Compound	Symmetry	System	Method	Remark	Incompressibility [GPa]
Cu2ZnSiS3Te	Cc	-	PET-OMat-S (machine-learned potential)	-	64
V8W	I4/mmm, tetragonal	-	PBEsol	-	209
Bi3SbSTe5	R3m, rhombohedral	-	PET-OMat-S+D3(BJ) (machine-learned potential)	-	34
Zr3Ni4Ge2Si2	Immm, orthorhombic	-	PBEsol	-	177
Mg3Pd4In2	P-3m1, trigonal	-	PBEsol	-	107
Cu6AlSn	P-6m2, hexagonal	lattice parameters set to Cu6InSn values	PBEsol	-	101
SrCaGeO4	Cmcm, orthorhombic	-	MACE-MPA-0 (machine-learned potential)	-	130
LaYCu2Ni2	P-3m1	-	PET-OMat-S (machine-learned potential)	-	81
Fe3Co5	Pmmm, orthorhombic	-	MACE-MPA-0 (machine-learned potential)	-	204
Sr4Al5Zn	Amm2, orthorhombic	-	SevenNet-0 (machine-learned potential)	doubtful: it relaxed to a cell whose proportions differ from the given one's by over 8%	32
Cu4Co3IrTe8	R-3m, rhombohedral	-	SevenNet-l3i5 (machine-learned potential)	-	69
VCr7	P4/mmm, tetragonal	-	HSE06	-	285